According to r2SCAN meta-GGA, the YRu4B4 (110) surface [I41/acd] (outermost layer RuB, subsurface Y and, on the other side, outermost layer B, subsurface Ru) has a mean specific surface energy of 2.47 J/m2 and an average of the principal surface stresses (mean of both faces, tension positive) of 1.4 N/m.

According to r2SCAN meta-GGA, the CaB4 (001) surface [P4/mbm] (outermost layer 2 Ca, subsurface B and, on the other side, outermost layer B, subsurface 6 B) has a mean specific surface energy of 2.21 J/m2 and an average of the principal surface stresses (mean of both faces, tension positive) of -0.8 N/m.